Cu (111), bare, benzaldehyde adsorbed, 0.88 nm² cell by r2SCAN+rVV10 => nearest-neighbour distance from the molecule's O to surface Cu 2.02 Å, nearest-neighbour distance from the molecule's C to surface Cu 2.16 Å, largest O-C bond stretch on adsorption 6 %, net Bader charge on the adsorbed molecule -0.62 e